Computed values

compound & symmetry & method & result \\
\hline
TiVSi & P$\bar{6}$2m & PBEsol & shear modulus G 82 GPa; E-modulus 213 GPa \\
KTi3ON3 & P4/nmm & r2SCAN & magnetic moment per atom 0.00 μB/atom \\